DFT results

crystal	space group	functional	energy of formation [eV/atom]
ABW-type CsO4PZn	P21/c	DFT-r2SCAN	-2.3
hexagonal CuNd3S7Sn	P63	DFT-r2SCAN	-1.7
orthorhombic Ag2InS3	Fdd2	DFT-r2SCAN	-0.3
trigonal Se2TeY3	P-3m1	r2SCAN+rVV10	-1.9